{"formula": "Fe2 O5 Sr1 Y1", "sg": "P4/mmm, tetragonal", "xc": "r2SCAN", "maximum local magnetic moment [μB]": 3.53, "net magnetization [T]": 0.00, "magnetic energy difference ΔE = E_other − EFM (lowest-energy other order) [meV per magnetic atom]": -189}